Crystal; Functional; Remark; std. dev. over samples of the defect's diffusion activation energy, q = +2, 100–400 °C [eV]
oxygen vacancy (V_O) in amorphous InGaZnO4 quenched at 3 K/ps; HISS + transition-state theory with r2SCAN prefactors; "a learned potential made the glass; not checked against measurements"; 0.19